[HSE06 + SOC] potassium tetrabromozincate in No. 11, conduction electrons: Seebeck coefficient S at T = 900 K and doping concentration 1e+18 cm⁻³ = -511 μV/K, Seebeck coefficient S at T = 900 K and doping concentration 1e+19 cm⁻³ = -315 μV/K, Seebeck coefficient S at T = 900 K and doping concentration 1e+20 cm⁻³ = -138 μV/K
[r²SCAN and r²SCAN+rVV10] Te2Se in No. 160 (remark: signs depend on the cell's orientation): r22 = -9.79 pm/V, r33 = -9.76 pm/V, r51 = 2.61 pm/V, r13 = -0.86 pm/V